Computed values

[r²SCAN+rVV10] orthorhombic CaSO4 (010)/tetragonal HfGeO4 (001) interface: work of separation = 0.703 J/m^2, minimum atom–atom distance between film and substrate = 2.50 Å, interface dipole = -0.520 eV
[r²SCAN+rVV10] Fm-3m TbTe(100) on Fd-3m Lu2Ti2O7(100) (remark: this method failed a lab check: work of separation): work of separation = 1.49 J/m^2
[a dielectric-dependent hybrid+SOC] BaTiO3/Ba0.5Pb0.5TiO3 on a (001) SrTiO3 substrate: valence band offset ΔEv (positive if lower in Ba0.5Pb0.5TiO3) = -0.784 eV, theoretical energy gap of BaTiO3 = 3.20 eV, theoretical energy gap of Ba0.5Pb0.5TiO3 = 2.46 eV
[r²SCAN+rVV10] RuAl (110)/C-terminated tungsten carbide-structured MoC (0001) interface: work of separation = 5.90 J/m^2, W_adh (upper limit 2 × metal surface energy) = 5.40 J/m^2, angle of contact = 0 deg, separation between the metal and substrate slabs = 1.51 Å
[r²SCAN+rVV10 with HSE06 band edges] Re (0001)/zircon-structured YVO4 (100) interface: n-SBH = 0.474 eV
[r²SCAN+rVV10] orthorhombic TaB (010)/cubic AlP (110) interface (remark: this method failed a lab check: work of separation): work of separation = 3.43 J/m^2
[r²SCAN+rVV10] orthorhombic ThS2 (100)/cubic GeTe (100) interface: work of separation = 0.411 J/m^2, minimum atom–atom distance between film and substrate = 2.62 Å, interface dipole = 0.933 eV
[HSE06+SOC] In0.625Ga0.375As/In0.625Al0.375As0.4375P0.5625 on In0.5Al0.5As(001): conduction band offset ΔEc (positive if lower in In0.625Ga0.375As) = 0.662 eV, valence band offset ΔEv (positive if lower in In0.625Al0.375As0.4375P0.5625) = 0.402 eV, theoretical energy gap of In0.625Ga0.375As = 0.540 eV, theoretical energy gap of In0.625Al0.375As0.4375P0.5625 = 1.60 eV